Simulation summary

At the HSE06 level, La3SbAs2 (space group Immm) shows a bandgap calculated with spin–orbit coupling (SOC) of 0.00 eV.